Calculated properties

r²SCAN+rVV10 run on tetragonal PbZrO₃ (P4mm), +1% (001) biaxial strain finished: hole mass (harmonic mean over directions) = 0.605 m_e
GW (G₀W₀@PBE) run on orthorhombic BeZnSeTe (Pmm2), +2.4% (100) biaxial strain finished: calculated band gap = 2.1 eV
DFT (PBE) run on cubic LaFeO3 (Pm-3m), at 7.5 GPa finished: density of states within about 0.2 eV of the Fermi level = 0.494 states/eV per atom, spin polarisation near the Fermi level = -64.85 %
DFT (r2SCAN) run on orthorhombic InGa₃As₄ (Amm2) finished: lattice constant a = 4.087 Å, lattice constant b = 8.177 Å, lattice constant c = 11.57 Å, density = 5.357 g/cm³, mean distance to the nearest neighbour = 2.476 Å, shortest distance from As to its first shell of neighbours = 2.437 Å
GFN1-xTB (tight binding) run on rhombohedral InGa₄AlP₆ (R3) finished: elastic constant C44 = 29.50 GPa, Poisson's ratio (Hill average) = 0.282, Vickers hardness (empirical estimate) = 5.503 GPa, longitudinal speed of sound in a polycrystal = 5.695 km/s, transverse speed of sound in a polycrystal = 3.139 km/s, elastic Debye temperature = 367.9 K
MACE-MPA-0+D3(BJ) (machine-learned potential) run on trigonal PbSiN₂ (P3m1) finished: lowest optical phonon at the zone centre (negative if imaginary) = 109.0 cm⁻¹
RPBE run on tetragonal BeGeP₂ (I4̄2d), uniaxial ε_[001] = +3%, ε⊥ = 0 finished: calculated band gap = 1.0 eV
rVV10 run on hexagonal ScPbPBr₂ (P6̄m2), 3 GPa finished: lowest optical phonon at the zone centre (negative if imaginary) = -135.9 cm⁻¹
GW (G₀W₀@PBEsol) run on rhombohedral ZrSiC₂ (R3m), +4.5% (0001) biaxial strain finished: calculated band gap = 1.7 eV
DFT (PBEsol) run on hexagonal Mn₃Fe₃Ge₂ (P6̄m2), uniaxial ε_[0001] = -4.5%, ε⊥ = 0 finished: mean distance to the nearest neighbour = 2.425 Å, shortest distance from Mn to its first shell of neighbours = 2.410 Å, longest distance from Mn to its first shell of neighbours = 2.645 Å
MACE-MPA-0 (machine-learned potential) run on orthorhombic KLaZr₂O₆ (Pmm2) finished: energy of formation = -3.3 eV/atom
GFN1-xTB (tight binding) run on GaAs (P63/mmc) finished: elastic Debye temperature = 207.9 K; vs experiment: GaAs (F-43m): Debye temperature 363 K (single crystal, 300 K, calorimetric)